{"formula": "(100)-oriented Ba3BiO surface", "sg": "Pm-3m", "case": "top layer half a layer of Ba2O, then BaBi", "xc": "r2SCAN+rVV10", "surface energy [J/m2]": 0.57}
{"formula": "(10-10)-oriented Cs2S2O6 surface", "sg": "P6_3mc", "case": "top layer Cs (out of CsS2), then O, 2 O, 2 S (out of CsS2) and 2 O, from the bulk band edges", "xc": "DFT-HSE06", "electron affinity [eV]": -0.46}
{"formula": "Mg2CdS3", "sg": "Fdd2", "case": "Mg antisite on the Cd site (Mg_Cd), in the growth that favours it most", "xc": "r2SCAN with HSE06 band edges", "formation energy with Fermi level at valence band top (charge +2) [eV]": 0.12, "formation energy with Fermi level at valence band top (charge +1) [eV]": -0.04, "formation energy with Fermi level at valence band top (charge 0) [eV]": 0.03}
{"formula": "BeS0.892Se0.108", "sg": "F-43m", "case": "chemically disordered alloy", "xc": "DFT-HSE06", "calculated band gap with spin-orbit coupling [eV]": 3.90, "calculated gap bowing [eV]": 0.77, "bowing with spin-orbit coupling [eV]": 0.90}
{"formula": "(110)-oriented ScMoF6 surface", "sg": "Fm-3m", "case": "top layer half a layer of F, then ScMoF2", "xc": "r2SCAN+U", "filled surface states above valence top [eV]": 0.64, "empty surface states below conduction bottom [eV]": 0.53, "tensile surface stress averaged over directions [N/m]": -0.1}
{"formula": "AlN", "sg": "P4_2/mnm", "case": "N antisite on the Al site (N_Al), in the growth that favours it most", "xc": "r2SCAN with HSE06 band edges", "formation energy with Fermi level in mid gap [eV]": 9.16}
{"formula": "(110)-oriented Ni5O6 surface", "sg": "C2/m", "case": "top layer O, then Ni", "xc": "DFT-r2SCAN", "outer atoms move out from slab middle (O) [Å]": -0.18}
{"formula": "(010)-oriented ordered Mg0.25Zn0.75F2 surface", "sg": "Cm", "case": "top layer MgZn3F8, then MgZn3F8", "xc": "DFT-r2SCAN", "surface energy [J/m2]": 0.45}
{"formula": "HfAl4C4", "sg": "P-3m1", "case": "dilute Bi impurity", "xc": "DFT-r2SCAN", "remark": "it replaces Al; with a chemical potential of -0.39 eV for the replaced atom", "heat of solution from its element [eV]": 3.80}
{"formula": "(101)-oriented TbCo4B4 surface", "sg": "P4_2/nmc", "case": "top layer half a layer of Tb2B2, then Co", "xc": "DFT-r2SCAN", "outer atoms move out from slab middle (Tb) [Å]": 0.05, "outer atoms move out from slab middle (B) [Å]": -0.24}
{"formula": "strontium vanadate fluorapatite (Sr5V3O12F)", "case": "F antisite on the O site (F_O), site 12i at 0.09 0.34 0.57", "xc": "r2SCAN with HSE06 band edges", "remark": "further charges may be stable", "emission width at 300 K (hole capture at charge 0) [eV]": 0.76}
{"formula": "SrBe3O4", "sg": "P-62c", "case": "Sr vacancy", "xc": "r2SCAN with HSE06 band edges", "remark": "further charges may be stable", "zero phonon line (electron capture at charge -1) [eV]": 3.64, "relaxation energy (electron capture at charge -1) [eV]": 1.31, "mean phonon energy (electron capture at charge -1) [meV]": 81, "lower bound on the Huang Rhys factor (electron capture at charge -1)": 16.2, "classical barrier to nonradiative capture (electron capture at charge -1) [eV]": 1.03, "emission peak if radiative (electron capture at charge -1) [eV]": 2.33}